LDA predicts that O substituting for N (site 1 of 6) in Hf3Zr4CN6 in P1 (1 in 12) has a N(E) within ~0.4 eV of E_F of 0.296 states/eV per atom.

r²SCAN predicts that a Zr_Ti center (next to 8 Rh and 4 Ti) in tetragonal Ti3Rh2Au intermetallic in P4/mmm (1 in 12) has a N(E) within ~0.4 eV of E_F of 0.906 states/eV per atom, a DOS spin polarization near E_F of 7.01 %, a net spin magnetisation per cell of 5.85 μ_B and a max. atomic spin moment m_s of 0.749 μ_B.

r2SCAN+SOC gives a neutral V_Zr center (6-fold site) in monoclinic Zr10AlSnSb4 (zirconium aluminum tin antimonide) in C2 (32-atom cell) a N(E) within ~0.4 eV of E_F of 0.690 states/eV per atom.

GGA-PBEsol gives a neutral V_C center (next to 4 Nb and 2 Ti) in monoclinic Ti3Nb3C2N4 in Pm (24-atom cell) a N(E) within ~0.4 eV of E_F of 0.402 states/eV per atom.

GGA-PBEsol predicts that tetragonal Co2NiAl3 intermetallic in P4/mmm has a N(E) within ~0.4 eV of E_F of 0.542 states/eV per atom.

vdW-DF2 gives W substituting for Zr (14-fold site) in Zr6IrTe2 in P31m (1 in 18) a N(E) within ~0.4 eV of E_F of 0.719 states/eV per atom.

rev-vdW-DF2 gives a neutral Au_Zn center in orthorhombic Mg3Au2Zn2 intermetallic in Cmmm (28-atom cell) (remark: doubtful) a N(E) within ~0.4 eV of E_F of 0.261 states/eV per atom.

LDA gives CoSeS in P213 a N(E) within ~0.4 eV of E_F of 0.748 states/eV per atom.